- Sr2FeNbO6 (strontium iron niobate) (Fm-3m): DFT-LDA electronic density of states near the Fermi level (within about 0.2 eV) 0.310 states/eV per atom, spin polarization near the Fermi level 7.31 %, largest on-site spin moment 3.566 μB
- MoSi4C5 (R3m), +1% biaxial strain parallel to (0001): GFN1-xTB (tight binding) electronic density of states near the Fermi level (within about 0.2 eV) 0.162 states/eV per atom
- Ni3FePt4 (P4/mmm): r2SCAN meta-GGA electronic density of states near the Fermi level (within about 0.2 eV) 0.945 states/eV per atom, spin polarization near the Fermi level -64.33 %, isotropic shear modulus μ (Hill approximation) 97.34 GPa, VRH-averaged elastic modulus E 255.9 GPa, elastic modulus C11 380.9 GPa, elastic modulus C12 137.7 GPa
- Mg3LiCu2 intermetallic (P4/mmm): r²SCAN+D3(BJ) electronic density of states near the Fermi level (within about 0.2 eV) 0.329 states/eV per atom
- Sn3SSe2Te3 (P3m1): r²SCAN+rVV10 electronic density of states near the Fermi level (within about 0.2 eV) 0.199 states/eV per atom
- AuBi intermetallic (Pmma): SCAN+rVV10 electronic density of states near the Fermi level (within about 0.2 eV) 0.504 states/eV per atom
- Rh2CuAl intermetallic (P2/m), in the Ni2CuAl lattice: DFT (PBEsol) electronic density of states near the Fermi level (within about 0.2 eV) 0.488 states/eV per atom
- fct CoPt: GW (G0W0@PBEsol) electronic density of states near the Fermi level (within about 0.2 eV) 1.195 states/eV per atom, spin polarization near the Fermi level -71.13 %
- SbSO (I4/mmm), pressure: 4 GPa: MGGAC electronic density of states near the Fermi level (within about 0.2 eV) 0.065 states/eV per atom
- CoAg2AuIn2 intermetallic (P-4m2), in the CoPd2AuIn2 lattice: r2SCAN meta-GGA electronic density of states near the Fermi level (within about 0.2 eV) 0.399 states/eV per atom
- ScTiIr2 intermetallic (P4/mmm): r²SCAN-L electronic density of states near the Fermi level (within about 0.2 eV) 0.571 states/eV per atom, ⟨vF⟩ 4.150 10⁵ m/s
- TaCo intermetallic (Immm): LDA (VWN) electronic density of states near the Fermi level (within about 0.2 eV) 0.874 states/eV per atom
- CoPtFe6 intermetallic (P-6m2): DFT (PBEsol) (remark: not the ground state) electronic density of states near the Fermi level (within about 0.2 eV) 1.280 states/eV per atom, spin polarization near the Fermi level -65.59 %, largest on-site spin moment 2.644 μB
- Ba2ScAuS6 (Fm-3m): r2SCAN meta-GGA electronic density of states near the Fermi level (within about 0.2 eV) 0.547 states/eV per atom
- CaAu5Si2 (Immm), -0.5% uniaxial strain along [010]: r²SCAN+SOC electronic density of states near the Fermi level (within about 0.2 eV) 0.300 states/eV per atom
- Ti4PbC2Se (P-6m2), on the lattice of Zr4PbC2Se: r²SCAN+SOC electronic density of states near the Fermi level (within about 0.2 eV) 0.549 states/eV per atom
- Ca2Co2CuO5 (calcium cobalt copper oxide) (Amm2), +2% biaxial strain parallel to (001): v2-sregTM (remark: doubtful: the result may owe much to the strain of another method's geometry) electronic density of states near the Fermi level (within about 0.2 eV) 0.310 states/eV per atom, spin polarization near the Fermi level -37.33 %, largest on-site spin moment 1.656 μB
- IrCuNi2Al4 intermetallic (R-3m): DFT-LDA electronic density of states near the Fermi level (within about 0.2 eV) 0.291 states/eV per atom
- CoNi4Al5 intermetallic (P3m1), -2.4% biaxial strain parallel to (0001): DFT (PBEsol) electronic density of states near the Fermi level (within about 0.2 eV) 0.710 states/eV per atom, spin polarization near the Fermi level -21.47 %, largest on-site spin moment 1.086 μB, ΔE vs. the undeformed cell 13.09 meV per atom, avg. in-plane stress (+ = tension) -7.076 GPa
- Pd2Zn3 intermetallic (P-3m1): LDA (VWN) electronic density of states near the Fermi level (within about 0.2 eV) 0.369 states/eV per atom
- Ti3Mo5 intermetallic (Cmmm): r2SCAN meta-GGA electronic density of states near the Fermi level (within about 0.2 eV) 1.312 states/eV per atom
- Co4AgRu5 intermetallic (P4/mmm): PBEsol+SOC electronic density of states near the Fermi level (within about 0.2 eV) 1.308 states/eV per atom, largest on-site spin moment 0.762 μB, max. abs. orbital moment on a single atom 0.024 μB
- YIr2B2 (yttrium iridium boride) (Fddd): r2SCAN meta-GGA electronic density of states near the Fermi level (within about 0.2 eV) 0.425 states/eV per atom
- ZrCrPt6 intermetallic (P4/mmm), in the VCrPt6 lattice: r2SCAN meta-GGA electronic density of states near the Fermi level (within about 0.2 eV) 0.819 states/eV per atom, spin polarization near the Fermi level 39.78 %, largest on-site spin moment 3.365 μB